Calculated properties

1. LaCu2Sn2 (P21/m): DFT-r2SCAN interband ε2 (0.5 eV) 64, interband ε2 (0.75 eV) 27, interband ε2 (1 eV) 18, interband ε2 (1.25 eV) 17, interband ε2 (1.5 eV) 18, interband ε2 (2 eV) 19
2. Ti<sub>4</sub>RhPd (Cmmm, #65): DFT-r2SCAN absorption of a small sphere in water (400 to 700 nm) 14 μm²/μm³, absorption of a small sphere in water (700 to 1350 nm) 4.1 μm²/μm³